- KMgSb [P4/nmm]: r2SCAN volumetric mass density 3.21 g cm⁻³, E_compound − E_competing phases -125 meV/atom, cohesive energy 2.45 eV/atom
- ordered In0.125Al0.875N [Cm], (021) face: r²SCAN+rVV10 surface energy γ 2.36 J/m2
- Sc2CdGe2 [P4/mbm]: r2SCAN net spin moment 0.00 Bohr magnetons per atom
- Pd13Zn3 [I4/mmm], (102) face: r2SCAN (remark: on (102), next to Pd) r2SCAN H2S* dissociation barrier 0.10 eV, TS energy for H2S bond scission calculated with the r2SCAN meta-GGA -0.757 eV, DFT-r2SCAN energy of side-by-side H2S dissociation products -1.70 eV
- Pt6SmTi [P4/mmm], (113) face: r2SCAN vacuum work function 4.46 eV
- luzonite Ga0.75Al0.25As [P-43m], (310) face: r²SCAN+rVV10 (remark: perhaps lowered by a distortion) surface energy γ 1.12 J/m2
- pyrargyrite Ag3SbS3 [R3c]: DD-RSH-CAM with spin-orbit coupling calculated bandgap energy 1.67 eV; vs experiment: band gap 1.77 eV (single crystal, thermal gap from intrinsic conductivity, conductivity vs temperature)
- GaN2Zr3 [P6_3/mmc], (10-11) face: r2SCAN surface energy γ 1.79 J/m2
- N9PS [P2_1/c], (11-1) face: r²SCAN+rVV10 surface energy γ 0.12 J/m2
- RuV5 [Cmmm]: r2SCAN atomic volume 13.2 Å³/atom
- Cu2Ga2STe3 [C2], (11-1) face: r2SCAN surface energy γ 0.37 J/m2
- pyrochlore lutetium dititanate: HSE06 net spin moment 0.00 Bohr magnetons per atom
- Ga2Nd3Ni6 [Im-3m]: r2SCAN RMS Fermi velocity v_F,rms 1.86 10⁵ m/s, plasma energy along the a direction 2.04 eV, b-axis plasma frequency 2.04 eV, ω_p,c 2.04 eV
- BaCuTe2 [P2_1/c], (10-2) face: r2SCAN VBM depth below vacuum 4.60 eV
- Cs2K4Zn2O5 [C2/m], (111) surface: r2SCAN VBM depth below vacuum 2.22 eV
- AlHo2Si2 [Immm], (121) face: r2SCAN non-dissociative N2 adsorption energy with the r2SCAN functional -0.75 eV
- aluminate sodalite Al6Ca4O12Te: G0W0 with spin-orbit coupling calculated bandgap energy 5.30 eV
- PTiV [Pnma], (101) face: r2SCAN vacuum work function 3.84 eV
- ZnHf3N2 [P63/mmc], neutral N vacancy: r2SCAN total magnetic moment change ΔM upon vacancy formation 0.00 μB
- AlO4SiTl [P2_1/c]: HSE06 calculated bandgap energy 4.82 eV
- Ti5Co6Cu [Immm]: r2SCAN calculated bandgap energy 0.00 eV
- 1T-zirconium(IV) telluride: r2SCAN net spin moment 0.00 Bohr magnetons per atom
- Cr3Si-type NiV3: r2SCAN E_f -0.17 eV/atom
- hexagonal manganese monoantimonide, (11-20) face: RPBE energy of nitrogen adsorption with the revised Perdew–Burke–Ernzerhof (RPBE) functional 0.31 eV